crystal, space group, case, method, result, experimental value
monoclinic FeMo3N4, "P2/m, #10", uniaxial [010] strain of -3%, DFT (PBE), lattice parameter a 4.998 angstrom; b-axis lattice constant 2.759 angstrom; lattice constant c 5.618 angstrom; ρ_calc 8.568 g/cm^3; ⟨dNN⟩ 2.136 angstrom; min. N–1NN distance 2.127 angstrom, -
Y2ScInN4, C2/m, +1.2% uniaxial strain along [001], DFT (PBEsol), lattice parameter a 10.89 angstrom; b-axis lattice constant 3.336 angstrom; lattice constant c 5.878 angstrom; ρ_calc 6.212 g/cm^3; ⟨dNN⟩ 2.325 angstrom; min. In–1NN distance 2.350 angstrom, -
cubic SrTiO3, Pm-3m, at 2 GPa, DFT (PBEsol), lattice parameter a 3.882 angstrom; ρ_calc 5.207 g/cm^3; ⟨dNN⟩ 2.102 angstrom; min. Sr–1NN distance 2.745 angstrom; distance from Sr to its farthest first-shell neighbor 2.745 angstrom; volume strain εV -1.043 %, "SrTiO3 (Pm-3m) at ambient pressure: a = 3.905 Å; SrTiO3 (cubic perovskite, Pm-3m) at ambient pressure: density 5.116 g/cm³ (X-ray density)"
orthorhombic PbSnGe2, "Pmm2, #25", "(100) biaxial strain, ε = -0.8%", DFT (PBEsol), lattice parameter a 4.322 angstrom; b-axis lattice constant 4.379 angstrom; lattice constant c 6.302 angstrom; ρ_calc 6.560 g/cm^3; ⟨dNN⟩ 2.611 angstrom; min. Pb–1NN distance 2.710 angstrom, -